[r2SCAN+D3(BJ)] ordered InTe0.5Se0.5 [P3m1], neutral Se monovacancy (V_{Se}) (site 1 of 2), 32 atoms per supercell, pure elements as reference: defect formation energy = 3.01 eV
[hybrid DFT (HSE06)] ordered Ta0.25Nb0.75Mo [Pmmm], neutral Mo monovacancy (V_{Mo}) (next to 4 Nb and 4 Ta), 32 atoms per supercell, pure elements as reference (remark: doubtful: it includes the strain energy of another functional's geometry): defect formation energy = 3.63 eV
[hybrid DFT (HSE06)] MgSc2Ge2 [P4/mbm], neutral Ge vacancy, 30-atom cell, from the pure elements (remark: doubtful: it includes the strain energy of another functional's geometry): defect formation energy = 2.28 eV
[hybrid DFT (HSE06)] Ca6AgGa5 [Cmmm], neutral Ca interstitial, 36-atom cell, from the pure elements (remark: doubtful: it includes the strain energy of another functional's geometry): defect formation energy = 2.35 eV
[hybrid DFT (HSE06)] ScCoGa3 [Pm-3m], neutral antisite Sc on the Ga sublattice (Sc_{Ga}) (14-fold site), 30 atoms per supercell, pure elements as reference (remark: doubtful: it includes the strain energy of another functional's geometry): defect formation energy = -0.11 eV
[r2SCAN+D3(BJ)-ATM] TiMo2NbC4 [P-1], neutral antisite Nb on the Mo sublattice (Nb_{Mo}), 32 atoms per supercell, pure elements as reference: defect formation energy = -1.28 eV
[hybrid DFT (HSE06)] KAcCl4 [P4/mmm], neutral antisite K on the Ac sublattice (K_{Ac}), 24 atoms per supercell, pure elements as reference (remark: doubtful: it includes the strain energy of another functional's geometry): defect formation energy = 9.93 eV
[DFT (LDA)] HfZrFe4 [F-43m], neutral Hf vacancy, 24-atom cell, from the pure elements (remark: doubtful: it includes the strain energy of another functional's geometry): defect formation energy = 3.77 eV
[MACE-MPA-0 (machine-learned potential)] TiNb2WAl12 [Cmm2], neutral antisite Nb on the Al sublattice (Nb_{Al}) (next to 8 Al, 3 Nb and 1 W), 48 atoms per supercell, pure elements as reference: defect formation energy = 1.81 eV
[hybrid DFT (HSE06)] La5Sb3Br [P63/mcm], neutral La monovacancy (V_{La}) (8-fold site), 36 atoms per supercell, pure elements as reference (remark: doubtful: it includes the strain energy of another functional's geometry): defect formation energy = 1.62 eV
[hybrid DFT (HSE06)] BaIrPdIn2 [P4/nmm], neutral interstitial Ir (Ir_{i}), 30 atoms per supercell, pure elements as reference (remark: doubtful: it includes the strain energy of another functional's geometry): defect formation energy = 0.98 eV
[optB88-vdW] ordered Pt3Ge1.5Si0.5 [C2/m], neutral antisite Ge on the Pt sublattice (Ge_{Pt}) (next to 3 Ge, 5 Pt and 2 Si), 30 atoms per supercell, pure elements as reference (remark: doubtful: it includes the strain energy of another functional's geometry): defect formation energy = 1.79 eV
[hybrid DFT (HSE06)] W2TiMoTe8 [P-6m2], neutral Mo-on-Te antisite (site 2 of 4), 36-atom cell, from the pure elements (remark: doubtful: it includes the strain energy of another functional's geometry): defect formation energy = 4.10 eV
[DFT (LDA)] MoNi3 [P63/mmc], neutral Mo monovacancy (V_{Mo}), Ni-rich limit, 24-atom supercell (remark: doubtful: it includes the strain energy of another functional's geometry): defect formation energy = 1.30 eV
[rev-vdW-DF2] Sn3Si5 [Pm], neutral O interstitial, 32-atom cell, Sn-rich (remark: doubtful: it includes the strain energy of another functional's geometry): defect formation energy = -2.85 eV
[r2SCAN+SOC] Y5Pd2Ag [Fmmm], neutral Pd monovacancy (V_{Pd}), 32 atoms per supercell, pure elements as reference (remark: doubtful: it includes the strain energy of another functional's geometry): defect formation energy = 2.61 eV
[rev-vdW-DF2] SrZn2Al6 [P4/mmm], neutral Sr monovacancy (V_{Sr}), 36 atoms per supercell, pure elements as reference (remark: doubtful: it includes the strain energy of another functional's geometry): defect formation energy = 2.41 eV
[WC] ZnV2O4 [P3m1], neutral interstitial O (O_{i}), 42 atoms per supercell, pure elements as reference (remark: doubtful: it includes the strain energy of another functional's geometry): defect formation energy = -0.86 eV
[hybrid DFT (HSE06)] Cd6S5Se [C2], neutral Cd monovacancy (V_{Cd}) (site 2 of 3), 36 atoms per supercell, pure elements as reference (remark: doubtful: it includes the strain energy of another functional's geometry): defect formation energy = 5.34 eV
[PET-MAD-S 1.6 (machine-learned potential)] Ti9NbZn2 [P4/mmm], neutral Ti monovacancy (V_{Ti}) (site 1 of 4), 24 atoms per supercell, pure elements as reference: defect formation energy = 2.17 eV
[r2SCAN+rVV10] ordered WS0.5Se1.5 [Pmm2], neutral S monovacancy (V_{S}), 24 atoms per supercell, pure elements as reference: defect formation energy = 3.76 eV
[DFT (r2SCAN)] Ag2GaAl6 [C2/m], neutral antisite Ga on the Al sublattice (Ga_{Al}) (next to 4 Ag, 7 Al and 1 Ga), 27 atoms per supercell, pure elements as reference: defect formation energy = 0.06 eV
[hybrid DFT (HSE06)] BaPt2As2 [I4/mmm], neutral Pt monovacancy (V_{Pt}) (4-fold site), 30 atoms per supercell, pure elements as reference (remark: doubtful: it includes the strain energy of another functional's geometry): defect formation energy = 0.13 eV
[hybrid DFT (HSE06)] Ag3MnP2O8 [P-1], neutral Ag monovacancy (V_{Ag}) (5-fold site), 42 atoms per supercell, pure elements as reference: defect formation energy = 1.16 eV